InSiHSe4 (space group P21), element: Se
functional: r2SCAN, with a core hole
mean Se 3d5/2 binding energy with a core hole: 53.89 eV
range of the Se 3d5/2 binding energies over the sites: 2.28 eV

RuCa2Br6 (space group P-31m)
functional: r2SCAN
density: 4.34 g/cm³
energy above competing phases: 182 meV/atom
cohesive energy: 3.54 eV/atom

AlNaF4 (space group Cmcm)
functional: r2SCAN+rVV10
density: 2.99 g/cm³
energy above competing phases: 7 meV/atom
cohesive energy: 5.04 eV/atom

RuZr6Sb2 (space group P-62m)
functional: r2SCAN
phonon-limited resistivity at 300 K: 123.1 μΩ cm

Mo5Zn2Mg2N9 (space group R3m)
functional: PBEsol
formation energy: -0.71 eV per atom

Sn2SBr2 (space group P-3m1)
functional: an independent-particle absorption spectrum (r2SCAN+rVV10, shifted to HSE06's gap)
photon energy at which absorption reaches 1 per μm: 1.82 eV
electronic permittivity by independent particles: 8.72
spread of the onset of absorption between polarisations: 0.78 eV
calculated height of the onset of absorption above the band gap: 0.59 eV

Bi2SrLiBr (space group P4/nmm)
functional: r2SCAN+rVV10
volume: 36.8 Å³ per atom

LaTh2B2C3 (space group Pm), no spin
functional: r2SCAN+rVV10
formation energy: -0.49 eV per atom

LiScS2 (space group R-3m)
functional: r2SCAN
formation energy: -2.02 eV per atom

Zr3LiPO5 (space group P3m1)
functional: r2SCAN, on the structure from HSE06
electronic permittivity in r2SCAN: 7.56

cubic MoCaO3
functional: r2SCAN
formation energy: -2.52 eV per atom
experiment: MoCaO3 (Pnma): formation enthalpy -299.4 kcal/mol (298 K)

Zn2F5 (space group Cmmm)
functional: r2SCAN+rVV10
volume: 13.3 Å³ per atom